Simulation summary

[DFT-r2SCAN] AgCNSe in Pnnm, #58, +2.4% biaxial strain parallel to (010), zero out-of-plane strain: me* = 0.48 mₑ
[DFT-PBEsol] K₂Ba₂SbBi in P4mm, #99: me* = 0.23 mₑ